GFN1-xTB (tight binding) predicts that B2NAs [P-4m2] has a calculated band gap of 2.1 eV.
GW (G0W0@PBE) predicts that cubic barium chloride [Fm3̄m] has a calculated band gap of 7.9 eV.
PBEsol gives MoSiC₂ [P3m1] a volume per atom of 11 Å^3/atom.
SCAN gives intermetallic Au₂In [Amm2] (remark: doubtful: it includes the strain energy of another functional's geometry) a ΔE_f of -0.1 eV per atom.
r²SCAN predicts that NiAl [Amm2] (started as Pm) has a density of electronic states g(E) within roughly 0.2 eV on either side of the Fermi level of 0.493 states/eV per atom.
r²SCAN predicts that Pt4S3Se3Te2 [Pm] (-0.8% uniaxial strain along [010]) has a density of electronic states g(E) within roughly 0.4 eV on either side of the Fermi level of 0.185 states/eV per atom.
SevenNet-0 (machine-learned potential) predicts that Pt3PdSi4 [Pm] (+2.4% biaxial strain in the (100) plane) has an E_strained − E_unstrained of 8.861 meV/atom and an average in-plane stress (tensile positive) of 3.821 GPa.
PET-MAD-S 1.6 (machine-learned potential) predicts that BaCaTi2O6 [P4/mmm] has a volume per atom of 12 Å^3/atom.